According to r2SCAN meta-GGA, CaInSnH (P3m1) has a lowest optical phonon at the zone centre (negative if imaginary) of 92.43 cm⁻¹.
According to HSE06 hybrid DFT, beta-bismuth tetratitanate (-1% biaxial strain in the (001) plane) has a lowest optical phonon at the zone centre (negative if imaginary) of -56.03 cm⁻¹.
According to MACE-MPA-0 (machine-learned potential), tetragonal SrAlN (P4/nmm) has a lowest optical phonon at the zone centre (negative if imaginary) of 98.85 cm⁻¹.
At the GGA-PBEsol level, tetragonal V₂MoRu (P4/mmm) shows a lowest optical phonon at the zone centre (negative if imaginary) of 145.8 cm⁻¹.